Simulation summary

r2SCAN run on Ni5Ge in C2/m, (100) surface, 11.0 Å film finished: work function = 4.4 eV